{"formula": "GaS", "case": "nanosheet, under an in-plane biaxial strain of +2.4%", "xc": "PET-OMat-S (machine-learned potential)", "strain energy [meV per atom]": 9.469, "average in-plane stress (tensile positive) [N/m]": 2.082}
{"formula": "Ga₂NAs", "sg": "P3m1, No. 156", "case": "+2.4% equibiaxial strain in (0001), other strain components zero", "xc": "MACE-MPA-0+D3(BJ) (machine-learned potential)", "strain energy [meV per atom]": 10.07, "average in-plane stress (tensile positive) [GPa]": 3.908}
{"formula": "Ru₂CoCu", "sg": "Pmmm, No. 47", "case": "-1.5% isotropic strain within the (001) plane", "xc": "MACE-MPA-0 (machine-learned potential)", "strain energy [meV per atom]": 6.462, "average in-plane stress (tensile positive) [GPa]": -5.518}
{"formula": "MgGeN₂", "sg": "R3̄m, No. 166", "case": "-2% isotropic strain within the (0001) plane", "xc": "vdW-DF-C09", "strain energy [meV per atom]": 13.22, "average in-plane stress (tensile positive) [GPa]": -11.47}
{"formula": "FeNi₅O₆", "sg": "C2/m, No. 12", "case": "+2% isotropic strain within the (001) plane", "xc": "SevenNet-0 (machine-learned potential)", "remark": "not the ground state", "strain energy [meV per atom]": 5.780, "average in-plane stress (tensile positive) [GPa]": 4.862}
{"formula": "hcp Pt", "sg": "P63/mmc", "case": "+4.5% biaxial strain in the (0001) plane", "xc": "MACE-MPA-0 (machine-learned potential)", "strain energy [meV per atom]": 51.51, "average in-plane stress (tensile positive) [GPa]": 9.818}
{"formula": "ordered In₀.₂₅Al₀.₇₅N", "sg": "P3m1, No. 156", "case": "-0.5% isotropic strain within the (0001) plane", "xc": "MACE-MPA-0 (machine-learned potential)", "strain energy [meV per atom]": 0.700, "average in-plane stress (tensile positive) [GPa]": -1.901}
{"formula": "Si₂CN₄", "sg": "Aea2, No. 41", "case": "+3.6% equibiaxial strain in (001), other strain components zero", "xc": "PBE", "strain energy [meV per atom]": 46.59, "average in-plane stress (tensile positive) [GPa]": 14.54}
{"formula": "TiWO5", "sg": "Amm2", "case": "+1.5% biaxial strain in the (010) plane", "xc": "MACE-MPA-0 (machine-learned potential)", "strain energy [meV per atom]": 7.404, "average in-plane stress (tensile positive) [GPa]": 5.696}
{"formula": "TiSnSe₄", "sg": "P3m1, No. 156", "case": "uniaxial [0001] strain of +0.75%", "xc": "LDA", "strain energy [meV per atom]": -0.019, "applied uniaxial stress (σ > 0 for tension) [GPa]": 0.197}
{"formula": "Ta₅TiC₆", "sg": "C2/m, No. 12", "case": "+3% equibiaxial strain in (001), other strain components zero", "xc": "PET-MAD-S 1.6 (machine-learned potential)", "strain energy [meV per atom]": 33.51, "average in-plane stress (tensile positive) [GPa]": 15.64}
{"formula": "SrCaNCl", "sg": "R3m, No. 160", "case": "+2.4% isotropic strain within the (0001) plane", "xc": "PBE", "strain energy [meV per atom]": 9.121, "average in-plane stress (tensile positive) [GPa]": 2.759}
{"formula": "Nb₄AlC₃", "sg": "P6₃/mmc, No. 194", "case": "-1.5% isotropic strain within the (112̄0) plane", "xc": "PET-OMAD-S (machine-learned potential)", "strain energy [meV per atom]": 6.908, "average in-plane stress (tensile positive) [GPa]": -5.949}
{"formula": "ordered W₀.₇₅Mo₀.₂₅O₃", "sg": "I4mm, No. 107", "case": "-3% equibiaxial strain in (001), other strain components zero", "xc": "PET-OMAD-S (machine-learned potential)", "strain energy [meV per atom]": 40.22, "average in-plane stress (tensile positive) [GPa]": -16.02}
{"formula": "Ga₅N₂P₂As", "sg": "R3m, No. 160", "case": "uniaxial [0001] strain of -1%", "xc": "PET-MAD-S 1.6 (machine-learned potential)", "strain energy [meV per atom]": 1.118, "applied uniaxial stress (σ > 0 for tension) [GPa]": -2.042}
{"formula": "LiBiTi₂O₆", "sg": "R3, No. 146", "case": "-2% isotropic strain within the (0001) plane", "xc": "r²SCAN", "strain energy [meV per atom]": 8.186, "average in-plane stress (tensile positive) [GPa]": -5.860}
{"formula": "BaFe₂P₂O₈", "sg": "P1̄, No. 2", "case": "uniaxial [010] strain of +1.6%", "xc": "SevenNet-l3i5 (machine-learned potential)", "remark": "doubtful", "strain energy [meV per atom]": 1.010, "applied uniaxial stress (σ > 0 for tension) [GPa]": 1.639}
{"formula": "ordered Sn₀.₅Ge₀.₂₅Si₀.₂₅O₂", "sg": "P2/m, No. 10", "case": "+2.25% equibiaxial strain in (001), other strain components zero", "xc": "PET-MAD-S 1.6 (machine-learned potential)", "strain energy [meV per atom]": 17.45, "average in-plane stress (tensile positive) [GPa]": 11.51}
{"formula": "Ga5P3As2", "sg": "R3m", "case": "-4.5% uniaxial strain along [1-100], other dimensions held", "xc": "PET-OMat-S (machine-learned potential)", "strain energy [meV per atom]": 19.64, "applied uniaxial stress (σ > 0 for tension) [GPa]": -6.567}
{"formula": "ordered Cd₀.₅Zn₀.₅O", "sg": "P3m1, No. 156", "case": "+1.5% isotropic strain within the (0001) plane", "xc": "PBE", "strain energy [meV per atom]": 2.599, "average in-plane stress (tensile positive) [GPa]": 1.991}
{"formula": "Mn₃WP₂As₂", "sg": "Pm, No. 6", "case": "+3.6% isotropic strain within the (001) plane", "xc": "PET-OMat-S (machine-learned potential)", "strain energy [meV per atom]": 23.53, "average in-plane stress (tensile positive) [GPa]": 6.934}
{"formula": "ordered In₀.₅Al₀.₅As₀.₅Sb₀.₂₅P₀.₂₅", "sg": "Pm, No. 6", "case": "+1% isotropic strain within the (100) plane", "xc": "PBE", "strain energy [meV per atom]": 1.375, "average in-plane stress (tensile positive) [GPa]": 0.809}
{"formula": "wurtzite AlSb", "case": "-2% isotropic strain within the (101̄0) plane", "xc": "PET-OMat-S (machine-learned potential)", "strain energy [meV per atom]": 7.563, "average in-plane stress (tensile positive) [GPa]": -2.050}
{"formula": "PdNi6", "sg": "R-3", "case": "+2.25% shear strain between [1-100] and [0001]", "xc": "MACE-MPA-0 (machine-learned potential)", "strain energy [meV per atom]": 1.321, "shear stress [GPa]": 1.635}